DFT results

With HSE06, we obtain for orthorhombic NaCuAl2S4 (Pmn21, No. 31) a calculated direct band gap of 3.15 eV.

Calculations on β-LiAlO2 with r2SCAN yield a calculated direct band gap of 6.03 eV.

With HSE06, we obtain for tetragonal ordered Hf0.5Zr0.5O2 (P-4m2, No. 115) a calculated direct band gap of 6.06 eV.

Calculations on orthorhombic Cs2ZnSi4 (Fddd, No. 70) with HSE06 yield a calculated direct band gap of 1.96 eV and a calculated band-gap energy (incl. SOC) of 1.80 eV.

With r2SCAN, we obtain for Ti3VO6 (Cc) a calculated direct band gap of 0.18 eV.

Calculations on NaInSe2 (R-3m) with HSE06 yield a calculated direct band gap of 2.12 eV.

With r²SCANh, we obtain for monoclinic CaMgAuI5 (C2/m, No. 12) a calculated direct band gap of 3.76 eV, a ρ_calc of 4.66 g/cm³ and an E_compound − E_competing phases of 38 meV/atom.

With HSE06, we obtain for trigonal GaPHF (P-3m1, No. 164) a calculated direct band gap of 2.90 eV and a calculated band-gap energy (incl. SOC) of 2.86 eV.

Calculations on hexagonal Ag2HfO3 (P6322, No. 182) with HSE06 yield a calculated direct band gap of 2.78 eV and a calculated band-gap energy (incl. SOC) of 2.73 eV.

With HSE06, we obtain for In2Ga7AlAs10 (P1) a calculated direct band gap of 1.33 eV.

Calculations on tetragonal Bi2GeO4(SO4) (I-4, No. 82) with HSE06 yield a calculated direct band gap of 4.30 eV, a calculated band-gap energy (incl. SOC) of 3.38 eV, a ρ_calc of 7.29 g/cm³ and an E_compound − E_competing phases of 98 meV/atom.

With HSE06, we obtain for RbNbO3 (P4mm) a calculated direct band gap of 4.14 eV, a calculated band-gap energy (incl. SOC) of 3.10 eV, a ρ_calc of 4.55 g/cm³ and an E_compound − E_competing phases of 29 meV/atom.